Compound & Space group & Case & Method & Mean outward shift of the defect site's first shell of neighbours [Å] & Largest shift of a host atom [Å] \\
\hline
TaCuGe2 & P4/nmm & neutral Ge-on-Cu antisite, 32-atom cell & r2SCAN meta-GGA & 0.055 & 0.154 \\